{"compound": "Ti2TaAlC2", "space_group": "P3m1", "method": "PBEsol", "formation energy [eV atom⁻¹]": -0.81}